Simulation summary

According to r²SCAN+rVV10, the reaction Sn-O + H2O → Sn-OH + H-O of one molecule with one Sn-O bond in ZnSnO3 in non-crystalline form (at one 2.15 Å bond picked for a low transition state, with the attacked Sn bonded to 6 O, and the leaving O to 2 Sn and 1 Zn at angles of 102° and 103° to the bond, with the molecule beside it, before it reacts) (remark: a learned potential made the glass; other bonds change too) has a Sn(attacked)–O(leaving) distance of 2.10 Å, an internuclear distance r between the attacked tin and the oxygen of the attacking molecule of 2.06 Å, a d(O_molecule–H_transferred) of 1.03 Å and a distance between the leaving O and the transferred H of 2.31 Å.